Simulation summary

monoclinic Ti5SnTe3 (space group Cm)
functional: DFT-PBEsol
shear modulus: 39 GPa
Young's modulus: 100 GPa

tetragonal Pb2RuO4 (space group P42/mbc)
functional: DFT-r2SCAN
calculated band gap: 0.52 eV

TiMoCo2Ge2 (space group P-4m2), (112) surface, no spin
functional: r2SCAN+rVV10
surface energy: 2.82 J/m²

triclinic Cu(SCN)2 (space group P-1)
functional: rev-vdW-DF2
formation energy: 0.27 eV per atom

CsZnSb (space group P63/mmc)
functional: DD-r2SCANH with spin-orbit coupling
excess of the least direct gap over the band gap by DD-r2SCANH: 0.15 eV

Cu2Ni2O5 (space group P3m1)
functional: r2SCAN+U
magnetic moment: 0.19 μB per atom

monoclinic TiPt3Sb5 (space group P21)
functional: r2SCAN+rVV10
density: 10.48 g/cm³
energy above competing phases: 127 meV/atom
cohesive energy: 4.66 eV/atom

CrNb6O7 (space group R-3), double counting: following, bands: r2scan, kelvin: 600
functional: r2SCAN+DMFT at 600 K, paramagnetic
paramagnet's gap by DMFT: 0.0 eV
lasting local moment by DMFT: 1.88 μB
instantaneous local moment by DMFT: 2.43 μB

tetragonal WTcO4 (space group I41md)
functional: DFT-r2SCAN
remark: not an altermagnet
spin polarisation of a current along its best direction: 0.00 %
largest altermagnetic splitting: 0.00 eV
mean altermagnetic splitting: 0.000 eV

monoclinic Co3Se4, j: 0.78, double counting: fixed, bands: r2scan, kelvin: 600
functional: r2SCAN+DMFT at 600 K with J = 0.78 eV and a fixed double counting
magnetic ions' share of the states at the poorer edge of the gap by DMFT, taken as 0 if there is no gap or a wide band sets it: 0.00 %

Zn3Fe2SiS8 (space group P21)
functional: DFT-r2SCAN
formation energy: -0.74 eV per atom

monoclinic Ga4O5 (space group Pc)
functional: DFT-r2SCAN
magnetic moment: 0.00 μB per atom

rhombohedral RhSbS3 (space group R-3)
functional: vdW-DF3-opt2
density: 5.01 g/cm³
energy above competing phases: 109 meV/atom

monoclinic Ca2RuO5 (space group P21/c)
functional: r2SCAN+rVV10
density: 4.39 g/cm³
energy above competing phases: 37 meV/atom
cohesive energy: 5.40 eV/atom

Li2NiFe2O5 (space group C2/m)
functional: r2SCAN+U
shear modulus: 89 GPa
Young's modulus: 222 GPa

Cu2Co3O5 (space group P3m1)
functional: r2SCAN+U
density: 6.24 g/cm³
energy above competing phases: 47 meV/atom